DFT results

reaction MoH(Cp)* → Mo(Cp)* + H* on Mo(321) by rev-vdW-DF2 => breaking Mo-H bond distance at the TS 2.37 Å, transition-state imaginary-mode wavenumber with immobile slab atoms, sign dropped 565 cm^-1, net Bader charge of the adsorbate at the transition state -1.41 e, ZPE difference between transition state and initial state -0.07 eV